Relaxed structures from a DFT study of these cases:
- MoO2Cl2 adsorbed on a full inhibitor layer of (dimethylamino)trimethylsilane (bound by SiMe3(NMe2) + F* → C2H6N* + SiC3H9F; 2.5 per nm²) on amorphous HfO2 with 6.7 F per nm²
- the reaction MoO2Cl2 → MoO2Cl* + Cl* at a full inhibitor layer of (dimethylamino)trimethylsilane (bound by SiMe3(NMe2) + F* → C2H6N* + SiC3H9F; 2.5 per nm²) on amorphous HfO2 with 6.7 F per nm²
- the reaction [C2H6N]* + MoO2Cl2 → Cl* + [C2H6N]MoO2Cl at a full inhibitor layer of (dimethylamino)trimethylsilane (bound by SiMe3(NMe2) + F* → C2H6N* + SiC3H9F; 2.5 per nm²) on amorphous HfO2 with 6.7 F per nm²
- MoO2Cl2 adsorbed on a full inhibitor layer of (dimethylamino)trimethylsilane (bound by SiMe3(NMe2) + F* → C2H6N* + SiC3H9F; 2.5 per nm²), less one molecule per cell, on amorphous HfO2 with 6.7 F per nm²
- the reaction MoO2Cl2 → MoO2Cl* + Cl* at a full inhibitor layer of (dimethylamino)trimethylsilane (bound by SiMe3(NMe2) + F* → C2H6N* + SiC3H9F; 2.5 per nm²), less one molecule per cell, on amorphous HfO2 with 6.7 F per nm²
- the reaction [C2H6N]* + MoO2Cl2 → Cl* + [C2H6N]MoO2Cl at a full inhibitor layer of (dimethylamino)trimethylsilane (bound by SiMe3(NMe2) + F* → C2H6N* + SiC3H9F; 2.5 per nm²), less one molecule per cell, on amorphous HfO2 with 6.7 F per nm²

They can include metastable forms and reference structures, such as a clean host or a free molecule. Learned potentials proposed many of the starting structures, and made any amorphous part.

A slab (C4ClF5H18Hf28N2O55), relaxed in r2SCAN+rVV10 with the first 49 atoms held:
113
Lattice="11.0452 0 0 -0.3012 10.8186 0 0 0 30" pbc="T T F"
H 3.936 6.808 6
O 4.147 7.473 6.655
H 0.503 1.544 7.021
H 2.618 3.776 7.005
O 1.034 0.885 7.479
O 1.971 3.436 7.627
H 6.892 8.544 7.691
O 1.544 9.102 7.87
O 9.528 8.735 8.066
Hf 3.057 7.979 8.209
H 4.377 10.627 8.22
O 2.018 6.307 8.3
O 4.565 9.685 8.312
O 6.901 8.257 8.61
Hf -0.088 9.996 8.559
O 10.165 4.413 8.75
Hf 2.333 1.742 8.914
O 4.261 1.958 8.916
Hf 1.026 4.792 8.981
H 6.879 6.044 8.958
O 9.872 0.572 9.287
O 6.962 5.309 9.578
O 7.571 2.533 9.751
Hf 8.725 8.243 9.782
O 1.72 0.124 9.932
Hf 5.617 9.168 10.042
O 1.548 3.061 10.13
Hf 8.717 4.309 10.109
O 3.958 7.954 10.117
Hf 5.618 2.347 10.356
O 9.403 6.454 10.389
O 10.53 9.066 10.431
O 5.564 0.263 10.567
Hf 8.797 1.012 10.78
O 7.66 9.826 10.836
O 0.983 5.385 10.872
O 5.046 4.194 10.951
O 6.887 7.56 10.973
O 9.74 2.813 11.216
Hf 6.206 5.764 11.69
O 1.466 8.172 11.661
Hf 0.733 10.249 11.7
Hf -0.152 6.857 11.828
Hf 0.517 3.438 11.92
O 7.726 4.499 11.956
O 4.279 2.079 12.061
O 6.846 1.814 12.203
Hf 3.387 7.977 12.179
O 5.192 9.052 12.168
O 9.94 0.197 12.275
O 0.979 1.5 12.356
O 4.17 6.145 12.356
O 10.295 5.042 12.607
O 2.762 10.192 12.59
Hf 5.163 0.326 12.655
Hf 7.379 8.689 12.75
Hf 4.034 3.958 12.809
O 9.401 8.11 12.832
O 2.05 4.125 13.208
O 6.827 6.842 13.392
O 6.697 10.448 13.508
Hf 7.383 3.184 13.594
O 5.775 4.4 13.64
O 0.399 9.901 13.728
O 0.414 6.843 13.939
Hf 10.732 1.07 14.003
O -0.035 3.146 14.244
O 2.976 8.079 14.248
O 8.805 1.81 14.363
O 3.802 2.767 14.541
O 4.442 0.086 14.564
Hf 10.304 5.129 14.592
O 8.306 4.746 14.75
Hf 10.117 8.619 14.779
Hf 2.205 10.091 14.756
O 6.39 1.895 14.923
O 7.845 8.666 14.945
O 1.534 1.183 15.04
Hf 1.934 3.296 15.136
Hf 7.777 0.247 15.17
Hf 7.501 6.598 15.268
Hf 1.909 6.835 15.41
O 9.507 10.522 15.361
O 3.324 5.218 15.528
O 9.501 6.821 15.636
O 0.842 5.009 15.846
F 5.477 6.995 15.789
O 0.934 8.618 15.845
Hf 4.637 1.562 15.926
F 3.015 10.808 16.648
H 5.224 9.206 16.725
F 5.319 3.439 16.782
N 6.397 0.294 16.934
F 2.918 2.626 16.88
H 7.888 3.793 16.898
Hf 4.712 5.39 16.924
N 6.956 5.639 17.226
H 7.575 1.951 17.523
C 5.696 9.82 17.492
Cl 3.095 7.314 17.628
C 7.817 4.545 17.678
H 8.83 4.909 17.899
H 6.572 9.291 17.886
C 7.143 1.047 17.957
H 6.057 7.332 18.176
C 6.902 6.648 18.306
H 7.813 7.262 18.346
H 4.978 9.931 18.313
H 7.955 0.444 18.389
H 7.415 4.085 18.588
H 6.505 1.369 18.791
F 4.408 4.949 18.76
H 6.779 6.163 19.278

A slab (C4Cl2F6H18Hf28MoN2O57), relaxed in r2SCAN+rVV10 with the first 49 atoms held:
118
Lattice="11.0452 0 0 -0.3012 10.8186 0 0 0 27.5" pbc="T T F"
H 3.936 6.808 6
O 4.147 7.473 6.655
H 0.503 1.544 7.021
H 2.618 3.776 7.005
O 1.034 0.885 7.479
O 1.971 3.436 7.627
H 6.892 8.544 7.691
O 1.544 9.102 7.869
O 9.528 8.735 8.066
Hf 3.057 7.979 8.209
H 4.377 10.627 8.22
O 2.018 6.307 8.3
O 4.565 9.685 8.312
O 6.901 8.257 8.61
Hf -0.088 9.996 8.559
O 10.165 4.413 8.75
Hf 2.333 1.742 8.914
O 4.261 1.958 8.916
Hf 1.026 4.792 8.981
H 6.879 6.044 8.958
O 9.872 0.572 9.287
O 6.962 5.309 9.578
O 7.571 2.533 9.751
Hf 8.725 8.243 9.782
O 1.72 0.124 9.932
Hf 5.617 9.168 10.042
O 1.548 3.061 10.13
Hf 8.717 4.309 10.109
O 3.958 7.954 10.117
Hf 5.618 2.347 10.356
O 9.403 6.454 10.389
O 10.53 9.066 10.431
O 5.564 0.263 10.567
Hf 8.797 1.012 10.78
O 7.66 9.826 10.836
O 0.983 5.385 10.872
O 5.046 4.194 10.951
O 6.887 7.56 10.973
O 9.74 2.813 11.215
Hf 6.206 5.764 11.69
O 1.466 8.172 11.661
Hf 0.733 10.249 11.7
Hf -0.152 6.857 11.828
Hf 0.517 3.438 11.92
O 7.726 4.499 11.956
O 4.279 2.079 12.061
O 6.846 1.814 12.203
Hf 3.387 7.977 12.179
O 5.192 9.052 12.168
O 9.958 0.181 12.26
O 0.983 1.497 12.338
O 4.183 6.144 12.368
O 10.294 5.046 12.608
O 2.79 10.213 12.593
Hf 5.139 0.308 12.663
Hf 7.381 8.693 12.743
O 9.403 8.113 12.824
Hf 4.056 3.943 12.852
O 2.066 4.091 13.174
O 6.84 6.84 13.392
O 6.693 10.451 13.498
Hf 7.433 3.184 13.574
O 5.801 4.374 13.665
O 0.423 9.893 13.719
O 0.406 6.862 13.927
Hf 10.757 1.071 13.986
O -0.032 3.16 14.226
O 2.975 8.1 14.227
O 8.844 1.796 14.311
O 4.482 0.067 14.632
O 3.79 2.713 14.647
Hf 10.306 5.146 14.593
Hf 2.214 10.108 14.747
O 8.317 4.756 14.752
Hf 10.138 8.611 14.768
O 7.872 8.687 14.93
O 1.55 1.197 14.993
O 6.498 1.929 14.993
Hf 7.854 0.201 15.145
Hf 1.911 3.309 15.106
O 3.313 5.203 15.347
Hf 7.509 6.606 15.268
O 9.559 10.515 15.346
Hf 1.919 6.851 15.397
O 9.503 6.832 15.642
F 5.486 7.116 15.74
O 0.846 5.045 15.834
O 0.961 8.621 15.854
Hf 4.829 1.557 15.97
F 5.171 3.577 16.688
F 2.834 10.815 16.673
H 7.653 3.727 16.825
Hf 4.626 5.524 16.793
H 5.215 9.201 16.806
N 6.562 0.205 16.902
F 3.183 7.107 17.05
F 2.447 2.834 17.09
N 6.869 5.639 17.181
H 7.94 1.76 17.377
C 5.776 9.797 17.527
C 7.64 4.469 17.616
C 7.392 0.947 17.871
H 8.676 4.745 17.854
H 6.619 9.207 17.902
Cl 0.491 0.987 18.017
O 4.355 1.589 18.108
H 6.018 7.324 18.191
H 8.13 0.29 18.349
C 6.84 6.608 18.299
H 7.768 7.191 18.375
H 5.12 10.014 18.378
H 7.192 4.024 18.512
F 4.143 5.213 18.608
Mo 2.695 1.345 18.654
H 6.789 1.408 18.662
H 6.688 6.089 19.249
Cl 2.589 10.21 19.768
O 2.516 2.418 19.908

A slab (C4Cl2F6H18Hf28MoN2O57), relaxed in r2SCAN+rVV10 with the first 49 atoms held:
118
Lattice="11.0452 0 0 -0.3012 10.8186 0 0 0 27.5" pbc="T T F"
H 3.936 6.808 6
O 4.147 7.473 6.655
H 0.503 1.544 7.021
H 2.618 3.776 7.005
O 1.034 0.885 7.479
O 1.971 3.436 7.627
H 6.892 8.544 7.691
O 1.544 9.102 7.869
O 9.528 8.735 8.066
Hf 3.057 7.979 8.209
H 4.377 10.627 8.22
O 2.018 6.307 8.3
O 4.565 9.685 8.312
O 6.901 8.257 8.61
Hf -0.088 9.996 8.559
O 10.165 4.413 8.75
Hf 2.333 1.742 8.914
O 4.261 1.958 8.916
Hf 1.026 4.792 8.981
H 6.879 6.044 8.958
O 9.872 0.572 9.287
O 6.962 5.309 9.578
O 7.571 2.533 9.751
Hf 8.725 8.243 9.782
O 1.72 0.124 9.932
Hf 5.617 9.168 10.042
O 1.548 3.061 10.13
Hf 8.717 4.309 10.109
O 3.958 7.954 10.117
Hf 5.618 2.347 10.356
O 9.403 6.454 10.389
O 10.53 9.066 10.431
O 5.564 0.263 10.567
Hf 8.797 1.012 10.78
O 7.66 9.826 10.836
O 0.983 5.385 10.872
O 5.046 4.194 10.951
O 6.887 7.56 10.973
O 9.74 2.813 11.215
Hf 6.206 5.764 11.69
O 1.466 8.172 11.661
Hf 0.733 10.249 11.7
Hf -0.152 6.857 11.828
Hf 0.517 3.438 11.92
O 7.726 4.499 11.956
O 4.279 2.079 12.061
O 6.846 1.814 12.203
Hf 3.387 7.977 12.179
O 5.192 9.052 12.168
O 9.958 0.18 12.26
O 0.984 1.495 12.337
O 4.183 6.146 12.364
O 10.294 5.043 12.608
O 2.793 10.214 12.598
Hf 5.125 0.306 12.668
Hf 7.377 8.696 12.743
Hf 4.053 3.947 12.848
O 9.401 8.111 12.82
O 2.065 4.096 13.171
O 6.839 6.843 13.392
O 6.674 10.45 13.509
Hf 7.436 3.189 13.567
O 5.804 4.38 13.656
O 0.422 9.887 13.714
O 0.404 6.861 13.925
Hf 10.761 1.071 13.985
O -0.025 3.156 14.237
O 2.974 8.098 14.226
O 8.848 1.796 14.301
O 3.804 2.731 14.632
Hf 10.31 5.142 14.593
O 4.457 0.088 14.661
Hf 2.202 10.104 14.75
O 8.318 4.756 14.752
Hf 10.136 8.606 14.764
O 7.877 8.688 14.925
O 1.562 1.182 14.99
O 6.51 1.953 15.006
Hf 7.862 0.205 15.14
Hf 1.923 3.306 15.123
Hf 7.51 6.604 15.266
O 9.564 10.515 15.343
O 3.317 5.209 15.362
Hf 1.919 6.849 15.396
O 9.503 6.829 15.642
F 5.489 7.121 15.744
O 0.848 5.048 15.833
O 0.955 8.617 15.851
Hf 4.842 1.596 15.967
F 5.163 3.588 16.729
F 2.779 10.746 16.743
H 7.65 3.728 16.824
Hf 4.624 5.541 16.809
H 5.232 9.202 16.779
N 6.582 0.202 16.891
F 2.479 2.782 17.036
F 3.181 7.123 17.049
N 6.871 5.642 17.184
H 7.953 1.756 17.38
C 5.797 9.789 17.504
C 7.638 4.469 17.617
C 7.4 0.943 17.868
H 8.675 4.742 17.856
H 6.641 9.193 17.867
Cl 0.557 0.746 18.016
O 4.389 1.471 18.082
H 6.032 7.329 18.201
C 6.854 6.613 18.301
H 8.133 0.286 18.356
H 7.785 7.193 18.368
H 5.148 9.997 18.363
H 7.188 4.023 18.511
Mo 2.76 1.071 18.636
F 4.155 5.256 18.633
H 6.785 1.401 18.652
H 6.71 6.094 19.252
O 2.7 10.536 19.572
Cl 2.406 2.64 20.199

A slab (C4F6H18Hf28N2O55), relaxed in r2SCAN+rVV10 with the first 49 atoms held:
113
Lattice="11.0452 0 0 -0.3012 10.8186 0 0 0 27.5" pbc="T T F"
H 3.936 6.808 6
O 4.147 7.473 6.655
H 0.503 1.544 7.021
H 2.618 3.776 7.005
O 1.034 0.885 7.479
O 1.971 3.436 7.627
H 6.892 8.544 7.691
O 1.544 9.102 7.869
O 9.528 8.735 8.066
Hf 3.057 7.979 8.209
H 4.377 10.627 8.22
O 2.018 6.307 8.3
O 4.565 9.685 8.312
O 6.901 8.257 8.61
Hf -0.088 9.996 8.559
O 10.165 4.413 8.75
Hf 2.333 1.742 8.914
O 4.261 1.958 8.916
Hf 1.026 4.792 8.981
H 6.879 6.044 8.958
O 9.872 0.572 9.287
O 6.962 5.309 9.578
O 7.571 2.533 9.751
Hf 8.725 8.243 9.782
O 1.72 0.124 9.932
Hf 5.617 9.168 10.042
O 1.548 3.061 10.13
Hf 8.717 4.309 10.109
O 3.958 7.954 10.117
Hf 5.618 2.347 10.356
O 9.403 6.454 10.389
O 10.53 9.066 10.431
O 5.564 0.263 10.567
Hf 8.797 1.012 10.78
O 7.66 9.826 10.836
O 0.983 5.385 10.872
O 5.046 4.194 10.951
O 6.887 7.56 10.973
O 9.74 2.813 11.215
Hf 6.206 5.764 11.69
O 1.466 8.172 11.661
Hf 0.733 10.249 11.7
Hf -0.152 6.857 11.828
Hf 0.517 3.438 11.92
O 7.726 4.499 11.956
O 4.279 2.079 12.061
O 6.846 1.814 12.203
Hf 3.387 7.977 12.179
O 5.192 9.052 12.168
O 9.939 0.19 12.277
O 0.974 1.494 12.357
O 4.175 6.146 12.358
O 10.298 5.042 12.613
O 2.766 10.199 12.591
Hf 5.154 0.324 12.654
Hf 7.381 8.694 12.748
Hf 4.038 3.961 12.822
O 9.404 8.111 12.837
O 2.047 4.1 13.182
O 6.837 6.842 13.387
O 6.695 10.451 13.513
Hf 7.391 3.183 13.593
O 5.784 4.4 13.653
O 0.406 9.889 13.734
O 0.416 6.846 13.936
Hf 10.735 1.065 14.004
O 2.984 8.086 14.238
O -0.033 3.145 14.255
O 8.81 1.805 14.359
O 3.801 2.723 14.523
O 4.457 0.078 14.574
Hf 10.314 5.131 14.598
O 8.317 4.746 14.751
Hf 10.123 8.614 14.781
Hf 2.216 10.097 14.759
O 7.854 8.666 14.943
O 1.536 1.17 15.034
O 6.405 1.912 14.954
Hf 1.939 3.295 15.119
Hf 7.779 0.247 15.172
Hf 7.506 6.598 15.26
O 3.324 5.15 15.364
Hf 1.928 6.838 15.401
O 9.511 10.517 15.365
O 9.506 6.82 15.643
F 5.464 7.04 15.729
Hf 4.641 1.569 15.929
O 0.86 5.019 15.853
O 0.968 8.602 15.868
H 5.209 9.201 16.704
F 3.018 10.813 16.653
F 5.252 3.477 16.795
Hf 4.643 5.444 16.802
N 6.392 0.282 16.938
F 2.895 2.63 16.869
H 7.802 3.793 16.882
F 3.201 7.038 17.064
N 6.888 5.652 17.196
C 5.688 9.802 17.478
H 7.55 1.94 17.566
C 7.728 4.545 17.661
H 8.741 4.896 17.901
H 6.564 9.264 17.857
C 7.127 1.022 17.978
H 5.979 7.342 18.141
C 6.816 6.652 18.283
H 4.977 9.905 18.307
H 7.945 0.421 18.401
H 7.73 7.26 18.352
H 7.304 4.09 18.563
F 4.181 5.183 18.634
H 6.482 1.314 18.817
H 6.667 6.158 19.247

A slab (C4Cl2F6H18Hf28MoN2O57), relaxed in r2SCAN+rVV10 with the first 49 atoms held:
118
Lattice="11.0452 0 0 -0.3012 10.8186 0 0 0 27.5" pbc="T T F"
H 3.936 6.808 6
O 4.147 7.473 6.655
H 0.503 1.544 7.021
H 2.618 3.776 7.005
O 1.034 0.885 7.479
O 1.971 3.436 7.627
H 6.892 8.544 7.691
O 1.544 9.102 7.869
O 9.528 8.735 8.066
Hf 3.057 7.979 8.209
H 4.377 10.627 8.22
O 2.018 6.307 8.3
O 4.565 9.685 8.312
O 6.901 8.257 8.61
Hf -0.088 9.996 8.559
O 10.165 4.413 8.75
Hf 2.333 1.742 8.914
O 4.261 1.958 8.916
Hf 1.026 4.792 8.981
H 6.879 6.044 8.958
O 9.872 0.572 9.287
O 6.962 5.309 9.578
O 7.571 2.533 9.751
Hf 8.725 8.243 9.782
O 1.72 0.124 9.932
Hf 5.617 9.168 10.042
O 1.548 3.061 10.13
Hf 8.717 4.309 10.109
O 3.958 7.954 10.117
Hf 5.618 2.347 10.356
O 9.403 6.454 10.389
O 10.53 9.066 10.431
O 5.564 0.263 10.567
Hf 8.797 1.012 10.78
O 7.66 9.826 10.836
O 0.983 5.385 10.872
O 5.046 4.194 10.951
O 6.887 7.56 10.973
O 9.74 2.813 11.215
Hf 6.206 5.764 11.69
O 1.466 8.172 11.661
Hf 0.733 10.249 11.7
Hf -0.152 6.857 11.828
Hf 0.517 3.438 11.92
O 7.726 4.499 11.956
O 4.279 2.079 12.061
O 6.846 1.814 12.203
Hf 3.387 7.977 12.179
O 5.192 9.052 12.168
O 10.01 0.196 12.225
O 1.048 1.512 12.426
O 4.185 6.156 12.361
O 10.281 5.046 12.6
O 2.807 10.199 12.605
Hf 5.137 0.317 12.688
Hf 7.37 8.681 12.743
Hf 4.045 3.932 12.844
O 9.411 8.134 12.811
O 2.062 4.169 13.142
O 6.846 6.829 13.394
O 6.691 10.45 13.469
Hf 7.399 3.192 13.58
O 5.777 4.388 13.653
O 0.458 9.93 13.732
O 0.398 6.863 13.912
Hf 10.719 1.098 13.972
O 0.002 3.179 14.202
O 2.996 8.097 14.241
O 8.836 1.82 14.254
O 3.715 2.667 14.606
Hf 10.276 5.143 14.584
O 4.462 0.068 14.677
Hf 10.134 8.611 14.746
Hf 2.273 10.008 14.729
O 8.298 4.758 14.751
O 7.864 8.679 14.915
O 6.475 1.923 14.987
Hf 7.835 0.209 15.115
Hf 1.926 3.432 15.098
O 9.531 10.513 15.248
O 1.384 1.148 15.298
O 3.277 5.203 15.345
Hf 7.499 6.609 15.283
Hf 1.892 6.837 15.405
O 9.498 6.837 15.624
F 5.475 7.121 15.723
O 0.815 5.092 15.841
O 0.974 8.602 15.822
Hf 4.831 1.583 16.064
F 5.187 3.664 16.467
F 3.002 0.028 16.71
H 5.058 9.213 16.743
N 6.569 0.107 16.82
H 7.622 3.708 16.808
Hf 4.626 5.547 16.798
F 2.471 2.79 16.971
F 3.168 7.12 17.033
O 10.772 2.208 17.098
H 8.114 1.543 17.21
N 6.856 5.635 17.196
Mo 1.001 1.1 17.323
C 5.768 9.696 17.415
O -0.06 10.439 17.543
C 7.593 4.429 17.619
H 6.599 9.008 17.599
C 7.615 0.684 17.693
H 8.624 4.678 17.898
H 8.086 10.76 17.943
C 6.821 6.572 18.344
H 5.974 7.266 18.281
H 7.731 7.183 18.421
H 5.269 9.899 18.369
Cl 4.775 1.749 18.504
H 7.101 3.963 18.479
H 7.194 1.079 18.621
F 4.152 5.215 18.597
H 6.705 6.018 19.278
Cl 1.644 1.452 19.467

A slab (C4Cl2F6H18Hf28MoN2O57), relaxed in r2SCAN+rVV10 with the first 49 atoms held:
118
Lattice="11.0452 0 0 -0.3012 10.8186 0 0 0 27.5" pbc="T T F"
H 3.936 6.808 6
O 4.147 7.473 6.655
H 0.503 1.544 7.021
H 2.618 3.776 7.005
O 1.034 0.885 7.479
O 1.971 3.436 7.627
H 6.892 8.544 7.691
O 1.544 9.102 7.869
O 9.528 8.735 8.066
Hf 3.057 7.979 8.209
H 4.377 10.627 8.22
O 2.018 6.307 8.3
O 4.565 9.685 8.312
O 6.901 8.257 8.61
Hf -0.088 9.996 8.559
O 10.165 4.413 8.75
Hf 2.333 1.742 8.914
O 4.261 1.958 8.916
Hf 1.026 4.792 8.981
H 6.879 6.044 8.958
O 9.872 0.572 9.287
O 6.962 5.309 9.578
O 7.571 2.533 9.751
Hf 8.725 8.243 9.782
O 1.72 0.124 9.932
Hf 5.617 9.168 10.042
O 1.548 3.061 10.13
Hf 8.717 4.309 10.109
O 3.958 7.954 10.117
Hf 5.618 2.347 10.356
O 9.403 6.454 10.389
O 10.53 9.066 10.431
O 5.564 0.263 10.567
Hf 8.797 1.012 10.78
O 7.66 9.826 10.836
O 0.983 5.385 10.872
O 5.046 4.194 10.951
O 6.887 7.56 10.973
O 9.74 2.813 11.215
Hf 6.206 5.764 11.69
O 1.466 8.172 11.661
Hf 0.733 10.249 11.7
Hf -0.152 6.857 11.828
Hf 0.517 3.438 11.92
O 7.726 4.499 11.956
O 4.279 2.079 12.061
O 6.846 1.814 12.203
Hf 3.387 7.977 12.179
O 5.192 9.052 12.168
O 10.014 0.195 12.222
O 1.049 1.514 12.429
O 4.185 6.155 12.361
O 10.28 5.047 12.599
O 2.807 10.199 12.605
Hf 5.142 0.317 12.687
Hf 7.371 8.679 12.744
Hf 4.045 3.932 12.842
O 9.412 8.136 12.812
O 2.063 4.169 13.138
O 6.845 6.827 13.395
O 6.699 10.45 13.464
Hf 7.399 3.19 13.581
O 5.774 4.384 13.656
O 0.461 9.935 13.735
O 0.397 6.865 13.911
Hf 10.72 1.1 13.974
O -0.001 3.181 14.203
O 2.997 8.096 14.24
O 8.835 1.818 14.253
O 3.707 2.654 14.617
Hf 10.275 5.145 14.583
O 4.475 0.053 14.671
Hf 10.136 8.612 14.746
Hf 2.279 10.005 14.729
O 8.297 4.759 14.751
O 7.861 8.678 14.915
O 6.474 1.916 14.981
Hf 7.836 0.207 15.115
Hf 1.925 3.433 15.097
O 9.531 10.512 15.25
O 1.37 1.159 15.314
O 3.277 5.199 15.339
Hf 7.498 6.609 15.285
Hf 1.891 6.836 15.404
O 9.497 6.84 15.624
F 5.473 7.119 15.727
O 0.812 5.096 15.839
O 0.977 8.601 15.821
Hf 4.833 1.567 16.062
F 5.185 3.656 16.464
F 3.026 0.038 16.692
N 6.577 0.112 16.829
H 7.63 3.707 16.8
Hf 4.626 5.538 16.794
H 5.087 9.202 16.764
F 2.406 2.823 16.992
F 3.168 7.11 17.033
O 10.701 2.171 17.118
H 8.12 1.555 17.199
N 6.854 5.629 17.193
Mo 0.969 1.11 17.33
C 5.782 9.704 17.438
C 7.59 4.422 17.616
H 6.62 9.03 17.643
O -0.036 10.422 17.551
C 7.612 0.711 17.699
H 8.617 4.673 17.908
H 8.08 10.792 17.976
C 6.816 6.561 18.345
H 5.988 7.275 18.264
H 7.74 7.146 18.446
H 5.268 9.917 18.382
Cl 4.749 1.754 18.499
H 7.089 3.95 18.468
H 7.182 1.13 18.612
F 4.156 5.207 18.594
H 6.663 6.004 19.273
Cl 1.613 1.47 19.473

A slab (C4Cl2F6H18Hf28MoN2O57), relaxed in r2SCAN+rVV10 with the first 49 atoms held:
118
Lattice="11.0452 0 0 -0.3012 10.8186 0 0 0 27.5" pbc="T T F"
H 3.936 6.808 6
O 4.147 7.473 6.655
H 0.503 1.544 7.021
H 2.618 3.776 7.005
O 1.034 0.885 7.479
O 1.971 3.436 7.627
H 6.892 8.544 7.691
O 1.544 9.102 7.869
O 9.528 8.735 8.066
Hf 3.057 7.979 8.209
H 4.377 10.627 8.22
O 2.018 6.307 8.3
O 4.565 9.685 8.312
O 6.901 8.257 8.61
Hf -0.088 9.996 8.559
O 10.165 4.413 8.75
Hf 2.333 1.742 8.914
O 4.261 1.958 8.916
Hf 1.026 4.792 8.981
H 6.879 6.044 8.958
O 9.872 0.572 9.287
O 6.962 5.309 9.578
O 7.571 2.533 9.751
Hf 8.725 8.243 9.782
O 1.72 0.124 9.932
Hf 5.617 9.168 10.042
O 1.548 3.061 10.13
Hf 8.717 4.309 10.109
O 3.958 7.954 10.117
Hf 5.618 2.347 10.356
O 9.403 6.454 10.389
O 10.53 9.066 10.431
O 5.564 0.263 10.567
Hf 8.797 1.012 10.78
O 7.66 9.826 10.836
O 0.983 5.385 10.872
O 5.046 4.194 10.951
O 6.887 7.56 10.973
O 9.74 2.813 11.215
Hf 6.206 5.764 11.69
O 1.466 8.172 11.661
Hf 0.733 10.249 11.7
Hf -0.152 6.857 11.828
Hf 0.517 3.438 11.92
O 7.726 4.499 11.956
O 4.279 2.079 12.061
O 6.846 1.814 12.203
Hf 3.387 7.977 12.179
O 5.192 9.052 12.168
O 10.014 0.168 12.209
O 1.007 1.497 12.357
O 4.137 6.157 12.364
O 10.3 5.055 12.623
O 2.785 10.212 12.561
Hf 5.293 0.353 12.652
Hf 4.022 3.95 12.809
O 9.374 8.095 12.78
Hf 7.324 8.706 12.805
O 2.033 4.137 13.202
O 6.788 6.828 13.385
Hf 7.386 3.216 13.587
O 5.761 4.427 13.619
O 6.708 10.449 13.689
O 0.444 9.813 13.766
Hf 10.714 1.037 13.967
O 0.411 6.861 13.978
O 8.809 1.834 14.19
O -0.035 3.125 14.223
O 2.894 8.155 14.289
O 4.455 0.254 14.496
O 3.782 2.78 14.535
Hf 10.302 5.091 14.609
Hf 2.313 10.211 14.597
Hf 9.986 8.534 14.694
O 8.308 4.696 14.756
O 7.877 8.495 14.899
O 1.521 1.169 15.006
O 6.428 2.067 15.047
Hf 1.906 3.246 15.114
O 9.453 10.443 15.149
Hf 7.468 6.519 15.266
Hf 7.839 0.505 15.387
O 3.341 5.204 15.407
Hf 1.985 6.708 15.373
O 9.488 6.734 15.634
F 5.423 7.01 15.72
O 0.863 4.978 15.849
H 5.384 9.237 15.929
Hf 4.641 1.636 15.968
O 0.796 8.459 16.159
F 2.991 10.76 16.55
N 6.145 0.234 16.873
F 2.86 2.584 16.873
F 5.154 3.552 16.856
Hf 4.629 5.506 16.916
C 5.602 9.617 16.927
H 7.656 3.743 16.987
F 3.108 7.093 17.08
Cl 9.069 1.506 17.319
N 6.831 5.669 17.254
H 6.484 9.097 17.318
H 4.746 9.369 17.567
C 7.645 4.537 17.724
O 9.492 8.836 17.702
H 8.68 4.849 17.911
Mo 0.13 8.757 17.896
C 6.129 0.792 18.233
H 6.35 1.863 18.22
H 5.906 7.351 18.221
C 6.779 6.693 18.327
H 7.663 7.342 18.333
H 5.151 0.62 18.714
H 7.245 4.135 18.662
F 4.121 5.291 18.734
H 6.895 0.339 18.871
O 0.465 7.42 18.855
Cl 0.876 10.62 18.893
H 6.695 6.208 19.303
